Calculated properties

With LDA, we obtain for a nanosheet of GeBiSbTe4 (R3m) (1-layer-thick film) (remark: doubtful) an ionization energy of 5.38 eV.
With PBE, we obtain for the (001) surface of ReTe2 (Pa-3) (9.8 Å film) a work function of 4.56 eV.
With PBE, we obtain for Ga on the Si site in MoSiC2 (P63mc) (1/8 substitution) a lattice constant a of 3.138 Å, a lattice constant c of 11.14 Å, a mean distance from the doped site to its 4 nearest neighbours of 2.037 Å and a change in volume per atom of 1.185 %.
Calculations on a sheet of beta-GaS (P63/mmc) (3 layers) with PBEsol+D3 yield an electron affinity of 3.91 eV.
Calculations on the (110) surface of GaAlP2 (I-42d) (7.7 Å film) with PBEsol yield a surface energy of 0.93 J/m².
With PBEsol, we obtain for Na3PN2O6 (Imm2) a density of 2.191 g/cm³, a mean distance to the nearest neighbour of 1.611 Å, a lattice constant a of 5.581 Å, a lattice constant b of 10.50 Å, a lattice constant c of 5.793 Å and a mean distance from N to its 2 nearest neighbours of 1.268 Å.
Calculations on LaYTa2O8 (P2) with LDA yield a lattice constant a of 5.167 Å, a lattice constant b of 5.488 Å and a lattice constant c of 5.343 Å.
Calculations on a neutral Al vacancy in Al2AsSb (P-4m2) (32-atom cell) with PBEsol yield a mean outward shift of the defect site's first shell of neighbours of -0.308 Å and a largest shift of a host atom of 0.518 Å.
With PBEsol, we obtain for Pt on the Li site in rocksalt lithium chloride (1/16 substitution) a mean distance from the doped site to its 6 nearest neighbours of 2.627 Å and a change in volume per atom of 2.550 %.
Calculations on La on the Zr site in BaSrHfZrO6 (P4/mmm) (1/4 substitution) with WC (remark: doubtful: the moment doesn't fit the electron count, so bands are partly filled on this k-mesh) yield a net spin moment of the cell of 0.556 μB and a largest spin moment on one atom of 0.091 μB.
Calculations on the (111) surface plane of Mn3Ge (Pm-3m) (4.1-Å-thick slab) with WC (remark: doubtful: it includes the strain energy of another functional's geometry) yield a surface energy of 2.12 J/m².
Calculations on a neutral Ge vacancy (site 3 of 3) in Ge3Si (P-6m2) (Ge-rich environment, 32 atoms per supercell) with r2SCAN yield a formation energy of 2.55 eV.
With LDA, we obtain for Ta5Sb2As2 (C2/m) a density of states within about 0.4 eV of the Fermi level of 0.373 states/eV per atom.
Calculations on a neutral O vacancy in CsAgO (I4/mmm) (36-atom supercell, referenced to the pure elements) with r2SCAN yield a formation energy of 2.90 eV.
Calculations on the (111) surface plane of Na2Te (sodium telluride) (Fm-3m) (4.1-Å-thick slab) with r2SCAN (remark: doubtful: it includes the strain energy of another functional's geometry) yield a surface energy of 0.22 J/m².
Calculations on a neutral S vacancy in a sheet of Ga4Se3S (32-atom host supercell) with PBEsol (remark: doubtful) yield an electron affinity of 4.61 eV.